Computed values

Within r2SCAN+rVV10, CaPdBi3 (Amm2) is found to have a quadrupole coupling size (Pd) of 4.13 MHz and a highest NQR line (Pd) of 1.16 MHz.
Pd2NbGa (P4/mmm) was studied in r2SCAN meta-GGA, where its quadrupole coupling size (Nb) equals 16.0 MHz, its highest NQR line (Nb) equals 2.66 MHz, its field gradient Vzz (Ga) equals -2.05 ×10²¹ V/m², its field gradient's asymmetry (Ga) equals 0.00, its quadrupole coupling size (Ga) equals 8.50 MHz and its highest NQR line (Ga) equals 4.25 MHz.
CuLa2Ni3P4 (P-4m2) was studied in r2SCAN meta-GGA, where its quadrupole coupling size (Cu) equals 5.48 MHz and its highest NQR line (Cu) equals 2.74 MHz.
Within r2SCAN meta-GGA, Ag4MgSc (Cmmm) is found to have a quadrupole coupling size (Mg) of 2.99 MHz and a highest NQR line (Mg) of 0.881 MHz.
Within r2SCAN+U+rVV10, Na2CeMnCl8 (P2/m) is found to have a quadrupole coupling size (Mn) of 57.7 MHz and a highest NQR line (Mn) of 17.1 MHz.
Within r2SCAN meta-GGA, Mg3Zr2Ti2 (Cmmm) is found to have a quadrupole coupling size (Ti) of 3.60 MHz and a highest NQR line (Ti) of 0.755 MHz.
Within r2SCAN meta-GGA, CaCrCuS3 (P2_1/m) is found to have a quadrupole coupling size (Cu) of 5.85 MHz, a highest NQR line (Cu) of 3.32 MHz, a field gradient Vzz (Cr) of -1.79 ×10²¹ V/m², a field gradient's asymmetry (Cr) of 0.65, a quadrupole coupling size (Cr) of 6.51 MHz and a highest NQR line (Cr) of 3.48 MHz.
Within r2SCAN+rVV10, CsNpCuPo3 (Cmcm) is found to have a quadrupole coupling size (Cu) of 2.75 MHz and a highest NQR line (Cu) of 1.38 MHz.
Within r2SCAN meta-GGA, BrCd2FO (C2/m) is found to have a quadrupole coupling size (Br) of 40.8 MHz, a highest NQR line (Br) of 22.2 MHz, a field gradient Vzz (F) of -4.53 ×10²¹ V/m² and a field gradient's asymmetry (F) of 0.51.
Ge2Li4N6Yb3 (C2/m) was studied in r2SCAN meta-GGA, where its quadrupole coupling size (Ge) equals 51.6 MHz and its highest NQR line (Ge) equals 7.98 MHz.
Br6KNiPu (P-31c) was studied in r2SCAN+U, where its quadrupole coupling size (Ni) equals 0.371 MHz, its highest NQR line (Ni) equals 0.204 MHz, its field gradient Vzz (Br) equals -14.7 ×10²¹ V/m², its field gradient's asymmetry (Br) equals 0.84, its quadrupole coupling size (Br) equals 110 MHz and its highest NQR line (Br) equals 61.1 MHz.
AlCu2InPt2Zr2 (P-4m2) was studied in r2SCAN meta-GGA, where its quadrupole coupling size (In) equals 9.95 MHz, its highest NQR line (In) equals 1.66 MHz, its field gradient Vzz (Al) equals 0.10 ×10²¹ V/m², its field gradient's asymmetry (Al) equals 0.00, its quadrupole coupling size (Al) equals 0.344 MHz and its highest NQR line (Al) equals 0.103 MHz.